Zr₂IrP(001) slab (P2₁/m), 14.1 Å film | BEEF-vdW (remark: doubtful: it includes the strain energy of another functional's geometry) | surface energy: 1.85 J/m²
Y3ZnGa3Ge2 (P-62m), (10-10) surface, 6.1 Å film | PET-OMAD-S (machine-learned potential) | surface energy: 1.06 J/m²
TiNb2Si6 (C222), (001) surface, 6.6 Å film | HSE06 (remark: doubtful: it includes the strain energy of another functional's geometry) | surface energy: 2.55 J/m²
CaHgO2 (P63/mmc), (11-20) surface, 5.3 Å film | r2SCAN | surface energy: 0.71 J/m²
TlTaF₆(001) slab (Fm3̄m), 9.4 Å film | r2SCAN | surface energy: 0.05 J/m²
SrMgZnGe₂(100) slab (I4̄m2), 8.8 Å film | SG4 (remark: doubtful: it includes the strain energy of another functional's geometry) | surface energy: 0.92 J/m²
ordered TaW₀.₅Mo₀.₅(110) slab (P4/mmm), 4.5 Å film | BEEF-vdW (remark: doubtful: it includes the strain energy of another functional's geometry) | surface energy: 2.95 J/m²
chalcopyrite CuBSe₂(110) slab, 7.4 Å film | PBEsol | surface energy: 0.35 J/m²
ZrNbGa (P4/nmm), (100) surface, 7.6 Å film | r2SCAN+D3(BJ)-ATM | surface energy: 2.40 J/m²
L12 PtNi₃(111) slab, 4.2 Å film | MEAM (force field) | surface energy: 1.61 J/m²
Zr₂Nb₂C₃(001) slab (C2/m), 16.0 Å film | LDA (remark: doubtful: it includes the strain energy of another functional's geometry) | surface energy: 2.67 J/m²
InGaTe₃(001) slab (P2₁/c), 11.0 Å film | PBEsol | surface energy: 0.31 J/m²